{"formula": "low-density non-crystalline InGaZnO4 (mass density 4.75 g/cm³)", "case": "O vacancy holding two H (charge +1; as H2; the missing O was bonded to 2 In, 1 Ga and 1 Zn; nearest metals Zn at 2.2 Å, Ga at 2.3 Å, In at 2.6 Å, In at 2.6 Å and Ga at 3.2 Å)", "xc": "hybrid DFT (HSE06)", "remark": "not checked against measurements; a learned potential made the glass", "energy with respect to the mean of the two adjacent charge states (positive means this state is never stable) [eV]": 1.71}